Computed values

According to MACE-MPA-0 (machine-learned potential), Sn_Nb (12-fold site) in Nb₅Se₄ (I4/m) (1 out of 15) has a substitution energy E_sub of 1.29 eV.
At the vdW-DF2 level, SnSi3C (R3m) shows a mean density of states in a window of roughly ±0.4 eV centred on EF of 0.128 states/eV per atom.
At the r2SCAN level, Bi_Pb in TiRu₂PbO₆ (R3) (1 out of 4) shows a unit-cell edge length a of 5.315 Å, a lattice parameter c of 14.42 Å, an average distance from the dopant site to its 3 nearest neighbors of 2.229 Å and a volume change per atom of 0.045 %.
At the r2SCAN+rVV10 level, Fe_Co in CuCoF₆ (R3̄) (1 out of 4) (remark: doubtful: the cells may differ in a second way, such as a distortion that only some of them made, so their differences needn't come from the stated change) shows a mean density of states in a window of roughly ±0.4 eV centred on EF of 0.082 states/eV per atom and a spin polarization around the Fermi energy of -14.76 %.
According to HSE12s, Ca₂NH (Fd3̄m) has a calculated smallest direct gap of 2.445 eV.
According to DSH, RbTlClBr (P4/mmm) has a calculated largest spacing between adjacent energy levels near the Fermi level of 5.011 eV and a calculated HOMO-LUMO energy gap ΔEHL of 5.011 eV.
According to r2SCAN, the (112̄0) ordered Sc₀.₅In₀.₅N surface (P3m1) (film 5.3 angstroms in thickness) has an ionisation energy of 4.54 eV.
According to rev-vdW-DF2, RhIr₅Hf₆ (P1̄) has a mean density of states in a window of roughly ±0.4 eV centred on EF of 0.474 states/eV per atom.
According to r2SCAN, Sb_Te (3-fold site) in Zn₂Fr₂Te₃ (P1̄) (1 out of 15) has a unit-cell edge length a of 4.451 Å, a lattice constant b of 7.843 Å, a lattice parameter c of 8.704 Å, an average distance from the dopant site to its 3 nearest neighbors of 2.637 Å and a volume change per atom of -0.447 %.
According to PBEsol, the (112̄0) Ni₃CoFe₃ surface (R3m) (film 3.7 angstroms in thickness) has a mean nearest-neighbour (NN) spacing of 2.332 Å, a geometric slab thickness excluding atomic radii of 2.465 Å and a minimum interatomic distance of 2.187 Å.
According to DD-PBE0, Fe_Ga (next to 3 As and 1 P) in Al₂Ga₃P₂As₃ (C2) (1 out of 9) has a calculated largest spacing between adjacent energy levels near the Fermi level of 0.970 eV, a calculated HOMO-LUMO energy gap ΔEHL of 0.970 eV, a net spin magnetization integrated over the cell of 5 μ_B and a maximum local spin moment of 3.557 μ_B.
According to HSE06, Biᵢ× in BiIr₂O₆ (P3̄1m) (27-atom cell, μi = μi(pure element)) (remark: not the ground state; doubtful: it includes the strain energy of another functional's geometry) has an E_form of 1.29 eV.